At the HLE17 level, Cu2AlGaSe4 (space group I-4) shows an effective mass of electrons of 0.17 m₀.